DFT results

hybrid DFT (HSE06) predicts that LiBaP [P63/mmc] has a calculated least direct gap of 1.68 eV and a calculated band gap with spin-orbit coupling of 1.64 eV.

DFT (r2SCAN) gives NiAg6Au17 [Immm] a volume of 17 Å³/atom.

r2SCAN+rVV10 predicts that LiLa2AgTe4 [P-4] has a formation energy of -1.3 eV/atom.

DFT (r2SCAN) predicts that RbLiNb2O4 [P-3m1] has a formation energy of -2.4 eV/atom.